Calculated properties

## Sc2(CN2)3 [C2/m]
r2SCAN+rVV10 results
density: 2.48 g/cm³
energy above competing phases: 45 meV/atom
cohesive energy: 6.33 eV/atom

## hexagonal AgNaTe [P6_3mc]
r2SCAN+rVV10 results
density: 5.86 g/cm³
energy above competing phases: 15 meV/atom
cohesive energy: 2.89 eV/atom

## cubic Ti2CoS4 [Fd-3m]
GGA-PBEsol results
density: 4.04 g/cm³
states at Fermi level: 0.68 per eV per atom

## NaZnAs [P4/nmm]
r²SCAN results
density: 4.47 g/cm³

## CrO(OH) [R3m]
r2SCAN+rVV10 results
density: 4.13 g/cm³
energy above competing phases: 19 meV/atom
cohesive energy: 4.91 eV/atom
experiment: CrO(OH) (bracewellite, Pnma): density 4.47 g/cm³ (single crystal)

## orthorhombic SnCs2O2 [P2_12_12_1]
r2SCAN+rVV10 results
density: 5.17 g/cm³
energy above competing phases: -11 meV/atom
cohesive energy: 3.72 eV/atom

## defect chalcopyrite Ga2CdTe4
r2SCAN+rVV10 results
density: 5.66 g/cm³
energy above competing phases: -16 meV/atom
cohesive energy: 2.93 eV/atom
experiment: density 5.77 g/cm³ (defect chalcopyrite)

## RbSr3BiO6 [R-3c]
r²SCAN results
density: 5.99 g/cm³
energy above competing phases: 56 meV/atom
cohesive energy: 4.53 eV/atom

## cubic Zn4NbZr [F-43m]
GGA-PBEsol results
density: 8.09 g/cm³
states at Fermi level: 0.96 per eV per atom

## orthorhombic AlCa [Cmcm]
r²SCAN results
density: 2.03 g/cm³
energy above competing phases: 32 meV/atom
cohesive energy: 3.10 eV/atom
states at Fermi level: 0.44 per eV per atom

## orthorhombic PdP2O6 [Pmna]
r²SCAN results
density: 3.59 g/cm³
energy above competing phases: -44 meV/atom
cohesive energy: 4.97 eV/atom

## FeHfTe [F-43m]
r2SCAN+rVV10 results
density: 11.14 g/cm³
energy above competing phases: 249 meV/atom
cohesive energy: 5.08 eV/atom

## tetragonal GaVRu2 [P4/mmm]
r²SCAN results
density: 10.06 g/cm³
energy above competing phases: 26 meV/atom
cohesive energy: 5.55 eV/atom
states at Fermi level: 0.10 per eV per atom

## trigonal AlCdCl4 [P-3]
r²SCAN results
density: 2.68 g/cm³
cohesive energy: 3.19 eV/atom

## orthorhombic Zn2GeSe2S2 [Fmm2]
r²SCAN results
density: 4.42 g/cm³
energy above competing phases: 32 meV/atom
cohesive energy: 3.21 eV/atom

## cubic Zn2OsH6 [Fm-3m]
r2SCAN+rVV10 results
density: 7.98 g/cm³
energy above competing phases: 53 meV/atom
cohesive energy: 2.85 eV/atom

## trigonal Mg5SrP4 [P-3m1]
r2SCAN+rVV10 results
density: 2.62 g/cm³
energy above competing phases: 20 meV/atom
cohesive energy: 3.48 eV/atom

## monoclinic SrTeO3 [Cc], no spin
r²SCAN results
density: 4.96 g/cm³
cohesive energy: 4.57 eV/atom
experiment: SrTeO3 (phase not stated): density 4.82 g/cm³

## hexagonal Al5Ba [P6/mmm]
r²SCAN results
density: 3.46 g/cm³
energy above competing phases: 77 meV/atom
cohesive energy: 3.49 eV/atom
states at Fermi level: 0.40 per eV per atom

## RuAsTe [P21/c]
r²SCAN results
density: 8.44 g/cm³
energy above competing phases: 136 meV/atom
cohesive energy: 4.15 eV/atom
experiment: density 8.58 g/cm³ (arsenopyrite type, 298 K, X-ray density)

## cubic ReBiCs2O6 [Fm-3m]
r²SCAN results
density: 7.87 g/cm³
energy above competing phases: 142 meV/atom
cohesive energy: 4.51 eV/atom

## tetragonal AcTe2 [P4/nmm]
r2SCAN+rVV10 results
density: 7.76 g/cm³
energy above competing phases: 8 meV/atom
cohesive energy: 4.63 eV/atom
states at Fermi level: 0.16 per eV per atom

## 1T-TiS2 [P-3m1]
r2SCAN+rVV10 results
density: 3.22 g/cm³
energy above competing phases: -27 meV/atom
cohesive energy: 5.20 eV/atom
experiment: density 3.27 g/cm³ (C6), cohesive energy 4.715 eV per atom (CdI2 type)

## monoclinic La2O6C4 [C2/m]
r2SCAN+rVV10 results
density: 4.00 g/cm³
cohesive energy: 6.56 eV/atom